cubic NaBr (100) on hexagonal perovskite Ba5Nb4O15 (0001) | r2SCAN+rVV10 | work of interfacial separation: 0.433 J/m^2 | shortest nearest-neighbor distance across the interface: 2.21 angstrom | interface dipole: 1.33 eV
tetragonal LaOBr (001) on tetragonal ThOTe (001) | r2SCAN+rVV10 | work of interfacial separation: 0.436 J/m^2 | shortest nearest-neighbor distance across the interface: 3.69 angstrom | interface dipole: 0.000896 eV
tetragonal ZnF2 (110) on hexagonal AlN (10-10) | r2SCAN+rVV10 | work of interfacial separation: 2.14 J/m^2 | shortest nearest-neighbor distance across the interface: 1.77 angstrom | interface dipole: 1.32 eV
trigonal SrZn2As2 (0001) on cubic ZrO2 (111) | r2SCAN+rVV10 | work of interfacial separation: 0.562 J/m^2 | shortest nearest-neighbor distance across the interface: 2.04 angstrom | interface dipole: 0.824 eV
hexagonal VB2 (10-11) on hexagonal WB2 (0001) | r2SCAN+rVV10 | work of interfacial separation: 5.02 J/m^2 | shortest nearest-neighbor distance across the interface: 2.20 angstrom | junction contact potential: -0.179 eV
fcc Pt (100) on cubic NaCl (100) | r2SCAN+rVV10 (remark: this method failed a lab check: work of separation) | work of interfacial separation: 0.636 J/m^2
fluorite ThO2 (110) on cubic La2O3 (110) | r2SCAN+rVV10 | work of interfacial separation: 2.49 J/m^2 | shortest nearest-neighbor distance across the interface: 2.30 angstrom | interface dipole: 0.686 eV
cubic KMgF3 (100) on tetragonal BiOBr (001) | r2SCAN+rVV10 | work of interfacial separation: 0.321 J/m^2 | shortest nearest-neighbor distance across the interface: 2.94 angstrom | interface dipole: 0.516 eV
fcc Au (111) on monoclinic TaON (100) | r2SCAN+rVV10 (remark: this method failed a lab check: work of separation) | work of interfacial separation: 0.790 J/m^2
fcc Au (100) on tetragonal ZnGa2Te4 (100) | r2SCAN+rVV10 (remark: this method failed a lab check: work of separation) | work of interfacial separation: 1.09 J/m^2
I4/mcm Ba3SiO5(110) on I41/amd TiO2(101) | r2SCAN+rVV10 | work of interfacial separation: 1.62 J/m^2 | shortest nearest-neighbor distance across the interface: 1.77 angstrom | interface dipole: -3.03 eV
cubic BaMoO3 (100) on cubic RbF (100) | r2SCAN+rVV10 (remark: this method failed a lab check: work of separation) | work of interfacial separation: 1.73 J/m^2
δ-ZnCl2 (010) on trigonal SrMg2As2 (10-11) | r2SCAN+rVV10 | work of interfacial separation: 0.779 J/m^2 | shortest nearest-neighbor distance across the interface: 2.32 angstrom | interface dipole: 1.97 eV
cubic SrF2 (111) on trigonal Pr2O3 (0001) | r2SCAN+rVV10 | work of interfacial separation: 1.32 J/m^2 | shortest nearest-neighbor distance across the interface: 2.45 angstrom | interface dipole: 0.0649 eV
P-3m1 PdTe2(0001) on Pm-3m BaSnO3(100) | r2SCAN+rVV10 (remark: this method failed a lab check: work of separation) | work of interfacial separation: 0.541 J/m^2
Sr2TiO4 (001)/Ta (110) interface | r2SCAN+rVV10 (remark: this method failed a lab check: a work of adhesion's change between two substrates) | work of separation (WoS): 1.55 J/m^2 | min(W_sep, 2γ_metal): 1.55 J/m^2 | θ_c: 117 °